Simulation summary

| formula | symmetry | case | method | calculated electronic band gap [eV] | measured |
|---|---|---|---|---|---|
| orthorhombic NiZn2O4 | Imma, No. 74 | biaxial ε∥ = -2.25%, (010) plane | PBEsol+DMFT | 0.00 | - |
| tetragonal ZnTa2O6 | P42/mnm, No. 136 | biaxial ε∥ = +0.5%, (100) plane | B3PW91 | 4.69 | unstrained ZnTa2O6 (Pbcn): band gap 4.36 eV |
| monoclinic YTeS | Cm, No. 8 | - | B1WC | 1.94 | - |
| rhombohedral PbHfS3 | R3m, No. 160 | - | DFT (PBEsol) | 0.70 | - |
| hexagonal Cu2GaFeO4 | P-6m2, No. 187 | +1.5% shear, axes [1-100] and [0001] | hybrid DFT (HSE06) | 1.77 | CuGa0.5Fe0.5O2 (alloy, delafossite, R-3m): optical gap 3.4 eV (film, direct) |
| rhombohedral Mn3Cu3Se8 | R-3m, No. 166 | ↑↑ spin arrangement | HISS | 0.00 | - |
| rhombohedral Hg4ZnSe2Te3 | R3m, No. 160 | - | hybrid DFT (HSE06) | 0.00 | - |
| Mo3RuIrPt | Amm2 | -1.2% uniaxial strain along [001] | DFT (LDA) | 0.00 | - |
| trigonal Li2V2Se3S | P3m1, No. 156 | - | optB88-vdW | 0.32 | - |
| monoclinic MgHg3Se4 | C2/m, No. 12 | - | DFT (r2SCAN) | 0.37 | - |
| Mo4Mn5CrCo2 | C2/m | - | DFT (r2SCAN) | 0.00 | - |
| monoclinic Bi6S2Te7 | C2/m, No. 12 | biaxial ε∥ = -4.5%, (100) plane | GW (G₀W₀@r2SCAN) | 1.00 | - |